Calculated properties

Q: What does G0W0@r2SCAN + r2SCAN relaxation energies give for a Rh-for-Si substitution in orthorhombic Si₂CN₄ (Aea2, #41) (remark: less sure for a partly filled d or f shell; a charge may not be stable; the carriers may be the host's own; the host's gap may be too narrow; a doubtful quasiparticle; not converged with the cell's size; not checked against measurements)?
A: The (+2/+1) level relative to the valence band maximum is 0.25 eV.

Q: What does r2SCAN give for Si3≡C• + NH₂ near the polar-face SiO₂/4H-SiC interface (1.0 Å into the 4H-SiC from interface 2, the C face, (000-1), of 4H-SiC against SiO2) (remark: one site in one model; a lower structure may be missing; its depth differs with its charge; the same calculation in HSE06 missed its lab check)?
A: The thermodynamic charge-state transition energy (+1/0) measured from the valence band top of 4H-SiC is 0.29 eV.

Q: What does harmonic transition-state theory on optB88-vdW//rev-vdW-DF2 give for the reaction Ru(chd)(CO)3* → Ru(CO)3* + chd* on Al-terminated RuAl(100) precovered with 1.2 chd per nm² (1.61 nm² cell, chd: 1,3-cyclohexadiene) (remark: the same calculation in rev-vdW-DF2 missed its lab check on clean surfaces' barriers; a lower path may have been missed; DFT didn't follow the whole path; may be too fast, as any rise to the separated fragments isn't counted)?
A: The log10 k_fwd (s⁻¹) at 200 °C is 7.5, the log10 k_fwd (s⁻¹) at 300 °C is 8.6 and the log10 k_fwd (s⁻¹) at 400 °C is 9.3.

Q: What does B3LYP-D4/C-PCM give for the first transition state for W–O bond cleavage in WO₂(OH)-OWO₂OH (WO₃ cluster model) by HF in water (1 further explicit water, etchant at 1 mol/L, a path on which the metal first binds the new group; at this point: W-F forms and H transfer)?
A: The W-O bond distance (bond to the leaving group) is 1.916 Å, the unsigned wavenumber of the imaginary mode is 257 cm^-1, the incipient W–F bond length is 2.345 Å and the angle θ between the incipient bond and the bond to the leaving group (LG) is 78 degrees.